Simulation summary

tetragonal ordered CdTe0.5S0.5 in P-4m2, neutral sulfur-on-tellurium antisite defect, 32-atom simulation cell, with respect to the elemental phases by GGA-PBEsol => formation enthalpy -0.51 eV
orthorhombic HfPtSi2 in Pmc21 by PET-MAD-S 1.6 (machine-learned potential) => GH 59.05 GPa, Young's modulus (Voigt–Reuss–Hill average) 156.2 GPa, ν_VRH 0.323, aggregate compressional wave velocity VP 4.538 km s⁻¹, vt (polycrystal) 2.322 km s⁻¹, ΘD (elastic) 305.5 K
cubic TiMo in Pm-3m, tantalum-on-molybdenum substitution, on 1 of 16 sublattice sites by WC (remark: doubtful: it includes the strain energy of another functional's geometry) => energy of substitution 0.25 eV
CaH2O2 in P-3m1, sheet, 2 layers by PBE+D3(BJ) => electron affinity (EA) 1.09 eV
hexagonal CrNbC2 in P-6m2 by GGA-PBE => a-axis length 2.903 Å, length of lattice vector c 5.474 Å, D_calc 7.024 g/cm³, ⟨dNN⟩ 2.119 Å, minimum atomic pair distance r_min 2.072 Å
triclinic Ba4SiGe3O12 in P1 by GGA-PBEsol => cell volume per atom 16.6 Å3/atom
Zn2SSe in P3m1, neutral S vacancy (site 1 of 3), 48-atom cell, from the pure elements by PET-OMat-S (machine-learned potential) => formation enthalpy 3.65 eV
W2Mo in I4/mmm, (001) surface, 4.7 Å film by GGA-PBEsol => computed bandgap energy 0.00 eV
trigonal ZrSnTe4 in P-3m1, niobium-on-tin substitution, on 1 of 4 sublattice sites by PET-MAD-S 1.6 (machine-learned potential) (remark: doubtful: it includes the strain energy of another functional's geometry) => energy of substitution -1.29 eV
monoclinic NaNiO2(100), d_slab = 7.5 Å by vdW-DF-cx => highest spin moment of any atom 0.642 μB
tetragonal RuPd2NiGe2(100) in P4/nmm, d_slab = 5.5 Å by LDA (remark: doubtful: it includes the strain energy of another functional's geometry) => E_surf 1.73 J/m^2
MgSnSSe in R3m, (11-20) surface, 5.9 Å film by LDA => electron affinity (EA) 3.52 eV
monoclinic YScTaNbO8 in P2 by r2SCAN+D3(BJ)-ATM => mixing energy relative to YScTa2O8 and YScNb2O8 in the P2 structure 1.253 meV/atom
orthorhombic ZrTiW2N2(010) in Amm2, d_slab = 14.1 Å by r²SCAN (remark: doubtful: the cells may differ in a second way, such as a distortion that only some of them made, so their differences needn't come from the stated change) => density of states within about 0.2 eV of the Fermi energy 0.578 states/eV per atom
MgCd3SSe3 in R3m, (11-20) surface, 6.4 Å film by SevenNet-l3i5 (machine-learned potential) => E_surf 0.37 J/m^2
ZnSe, (10-10)-oriented film, roughly 10 angstroms thick by GGA-PBEsol => a-axis length 3.974 Å, length of lattice vector b 6.530 Å, ⟨dNN⟩ 2.390 Å, vertical height h between the lowest and highest atoms 8.460 Å